[DFT-r2SCAN] Cu3Au12In [P4/mmm, #123]: energy of formation = -0.04 eV per atom
[r2SCAN+U] SrLa2Fe2O7 [I4mm, #107]: energy of formation = -2.86 eV per atom